First-principles data

Al2As4Ca3 (C2/c)
functional: r2SCAN
V/N: 24.2 A^3/atom

KNa2BN2 (I4/mmm)
functional: HSE06
calculated min. direct gap: 3.56 eV

Mn6O19Ra7 (C2/m)
functional: r2SCAN
V/N: 14.2 A^3/atom

dehydroxylated pyrophyllite (Al2Si4O11) (P-1), neutral O vacancy
functional: r2SCAN+rVV10
total magnetic moment change ΔM upon vacancy formation: 0.00 Bohr magnetons

CaGeO8P2 (C2/c)
functional: r2SCAN
crystal density: 3.63 g/cm³
energy relative to the most stable decomposition products: -6 meV/atom
cohesive energy (E_coh): 5.46 eV/atom

Bi3Nb12O36V (P1)
functional: r2SCAN
G-modulus: 60 GPa
Young's modulus (Y): 141 GPa

Ir3Mo (P63/mmc)
functional: r2SCAN
formation energy per atom: -0.36 eV/atom

Ba2Cu3S6V (C2/c)
functional: r2SCAN
formation energy per atom: -1.27 eV/atom

CoGa8Y2 (P4/mmm)
functional: r2SCAN
formation energy per atom: -0.48 eV/atom

Nb2O7Sr3 (I4/mmm)
functional: r2SCAN
V/N: 14.0 A^3/atom

BiCr7Nd8O24 (P-1)
functional: r2SCAN+U
V/N: 12.2 A^3/atom

Al2LaZn2 (I4/mmm)
functional: r2SCAN
formation energy per atom: -0.51 eV/atom